Formula; Symmetry; System; Functional; Result; experiment
willemite-II Si3N4; I-43d, no. 220; C-on-N substitution (CN), sublattice concentration 1/16; HSE06@PBE; "calculated largest gap near E_F 2.377 eV; calculated highest occupied to lowest unoccupied eigenvalue gap 2.265 eV; net spin magnetization integrated over the cell 1 Bohr magnetons; largest local magnetic moment (spin contribution) 0.222 Bohr magnetons"; undoped Si3N4 (amorphous): band gap = 5.0 eV (approximate value)
hexagonal CsLiSO4; P63, no. 173; Rb-on-Cs substitution (RbCs), sublattice concentration 1/4; PBE+D3; "calculated largest gap near E_F 5.399 eV; calculated highest occupied to lowest unoccupied eigenvalue gap 5.399 eV"; -